Calculated properties

[r2SCAN meta-GGA] Zr2Sb (C2/m): mean interband ε″ (800–2500 nm) = 29
[r2SCAN meta-GGA] Au1 Ge1 O1 Sc4 (Cmcm): mean interband ε″ (800–2500 nm) = 31
[r2SCAN meta-GGA] HoRhGe (Pnma): mean interband ε″ (800–2500 nm) = 28
[r2SCAN meta-GGA] Mo1 Si2 Ti8 (C2/m): mean interband ε″ (800–2500 nm) = 45
[r2SCAN meta-GGA] Nb5 Pt2 Ti1 (P-4m2): mean interband ε″ (800–2500 nm) = 68
[r2SCAN meta-GGA] Cu2 Nb1 Si4 V1 (P4mm): mean interband ε″ (800–2500 nm) = 23
[r2SCAN meta-GGA] Nb6 S8 Zn1 (P-3): mean interband ε″ (800–2500 nm) = 11
[r2SCAN meta-GGA] Al1 Ni2 Si1 (P2_1): mean interband ε″ (800–2500 nm) = 18